Computed values

When an N atom (in C8H21N3Ta; bonded to 2 H and Ta) of the adsorbed product of the step N-Ta(NtBu)(NEt2)2* + NH3 → N-Ta(NtBu)(NH2)(NEt2)* + HNEt2 (earlier: Ta(NtBu)(NEt2)3 binds at N-H and loses NEt2 as HNEt2) on β-Si$_{3}$N$_{4}$ (0001) facet functionalized with NH$_{2}$ at 6.0/nm² and NH at 6.0/nm² (at a coverage of 0.67/nm²) is calculated with r2SCAN+rVV10 (remark: the product may have lower forms), the d(N–H) is 1.01 Å, the d(N–Ta) is 1.99 Å and the perpendicular height above the outermost heavy atom of the adsorbate-free substrate is 3.0 Å.

When a surface N atom (bonded to 2 H and 3 Ti; donating 2 H bonds to N; 0.2 Å above the adsorbate-free surface's top heavy atom) beside adsorbed atomic H on TiN(111) with a full NH adlayer extending the nitrogen sublattice (at a coverage of 1.08/nm²) is calculated with r2SCAN+rVV10 (remark: an idealized termination), the d(N–H) is 1.02 Å, the smallest bond length d(N–Ti) is 2.13 Å, the maximum N–Ti bond length is 2.27 Å and the r(H···N) of the shortest donated H-bond is 2.31 Å.